DFT results

BNbO4 (F-43m) by DSH => computed lowest direct band-gap energy E_dir 8.721 eV
CdHgBe4S6 (P3m1) by r2SCANh => computed lowest direct band-gap energy E_dir 1.478 eV